Simulation summary

Within r2SCAN+U+rVV10, Pb2Mn3O8 [C2/m] is found to have a bulk modulus of 81 GPa.